Calculated properties

crystal & symmetry & system & method & remark & result \\
\hline
Ga5AlSb6 & P3m1 & neutral Ga vacancy (site 1 of 5), 36-atom cell & DFT (PBEsol) & doubtful & total spin magnetic moment of the cell 1 Bohr magnetons \\
CdHgS$_2$ & R3m & S-site As (next to 3 Cd and 1 Hg), 1-in-14 replacement & DFT (PBE) & doubtful & total spin magnetic moment of the cell 0.246 Bohr magnetons; largest atomic spin magnetic moment 0.048 Bohr magnetons \\